GGA-PBEsol gives the (001) surface plane of FeCo2Se4 in C2/m (5.3 Å film) a surface energy of 1.0 J/m².
EAM (force field) predicts that Ni2CuAg5Al2 in Pm has a bulk modulus of 117 GPa.
HSE gives the (001) surface plane of CsTlF2 in C2/m (5.4 Å film) a computed smallest direct gap of 5.246 eV.
r²SCAN-L predicts that Cr3Co in Pm-3n has a net moment of 0.5 μB per atom.
rVV10 predicts that HfNbSeSTe2 in P1 (remark: doubtful: the average over energy may be far from the value at the Fermi level itself, and can even change the other way) has a density of states within about 0.4 eV of the Fermi level of 0.522 states/eV per atom.
DFT-LDA gives a P_Se center in a sheet of ZrSn2Se6 (1 in 24) a work function of 6.0 eV.
HSE03 predicts that the (10-10) surface plane of ScCo2 in P6_3/mmc (8.2 Å film) (remark: doubtful: it includes the strain energy of another functional's geometry) has a surface energy of 1.6 J/m².
r²SCAN predicts that Au substituting for Ag in orthorhombic AgCNS in Pnnm (1 in 8) (remark: doubtful) has a lattice constant b of 11.13 Å and a lattice constant c of 4.082 Å.
OFR2 predicts that K2NaUCl6 in Fm-3m has a net moment of 0.3 μB per atom.
DFT-LDA predicts that the (110) surface plane of Li2CdTl in F-43m (7.1 Å film) has a work function of 4.1 eV.
sX-LDA gives the (10-10) surface plane of Ca3STe2 in P6_3/mmc (11.0 Å film) (remark: doubtful: the cells may differ in a second way, such as a distortion that only some of them made, so their differences needn't come from the stated change) a computed band gap of 0.7 eV.
HSE gives a S_O center (4-fold site) in Zr3SiO8 in I-42m (1 in 32) a computed widest gap near the Fermi level of 4.562 eV and a computed gap between filled and empty levels of 4.562 eV.
r²SCAN predicts that the (001) surface plane of MgCd2S3 in Immm (11.3 Å film) has an ionization potential of 5.6 eV.
vdW-DF2 predicts that a neutral Cl vacancy in Fr2LiInCl6 in Fm-3m (30-atom cell) has a computed widest gap near the Fermi level of 1.623 eV and a computed gap between filled and empty levels of 0.000 eV.
HSE predicts that As substituting for O (site 8 of 8) in SiO2 in C2/m (1 in 24) has a computed widest gap near the Fermi level of 2.653 eV, a computed gap between filled and empty levels of 2.653 eV, a net spin moment of the cell of 1 μB and a largest spin moment on one atom of 0.414 μB. Experiment gives undoped SiO2 (phase not stated) a band gap of 9.0 eV (indirect).
DFT-LDA gives the (11-20) surface of MnSe in P63/mmc (9.4 Å film) (remark: not the ground state; doubtful: it includes the strain energy of another functional's geometry) a surface energy of 0.9 J/m².
r²SCAN+SOC gives an Al_Pb center in La3PbC in R-3m (1 in 7) (remark: doubtful: it includes the strain energy of another functional's geometry) a substitution energy of 1.3 eV.
r²SCAN predicts that the (110) surface of AgCu9 in Pmmm (8.3 Å film) has a mean distance to the nearest neighbour of 2.508 Å, a distance between the film's outermost nuclei of 6.742 Å and a shortest distance between two atoms of 2.484 Å.
HSEsol+SOC predicts that the (110) surface plane of IrRh3 in Pmmm (10.9 Å film) (remark: doubtful) has a density of states within about 0.2 eV of the Fermi level of 0.945 states/eV per atom.
GGA-PBEsol predicts that a neutral Va_O center in LaTa4O12 in Im-3m (34-atom cell) has a density of states within about 0.4 eV of the Fermi level of 0.000 states/eV per atom.
r²SCAN+SOC predicts that a Mg_Cu center in Cu2SnTe3 in Cm (1 in 10) (remark: doubtful: it includes the strain energy of another functional's geometry) has a substitution energy of -1.0 eV.
GGA-PBEsol gives a Hg_Au center in Au2ZnAt4 in P-42m (1 in 8) a lattice constant a of 6.527 Å, a lattice constant c of 6.079 Å, a mean distance from the doped site to its 4 nearest neighbours of 3.079 Å and a change in volume per atom of 2.256 %.
r²SCAN predicts that the (001) surface plane of TaAl6 in I4/mmm (14.3 Å film) has a work function of 4.4 eV.
PBEsol+DMFT gives an Y_Ba center in BaCrS2 in P4/nmm (1 in 8) a largest lasting moment of a d shell in the paramagnet of 4.491 μB and a largest instantaneous moment of a d shell of 4.551 μB.